Calculations on a nanosheet of SnZrS2Se2 with DFT-PBEsol yield an average DOS within approximately ±0.4 eV of the Fermi level of 0.184 states/eV per atom.

Calculations on AlGaNAs (11-20) (No. 156) (film thickness 5.4 Å) with PW91 yield an EA of 4.54 eV.